Computed values

Ti2Ru3PtAl2 (No. 123) was studied in HSE12s+SOC, where its V/N equals 13.8 Å3/atom.
MgS2 (Pnnm) was studied in LDA, where its V/N equals 18.6 Å3/atom.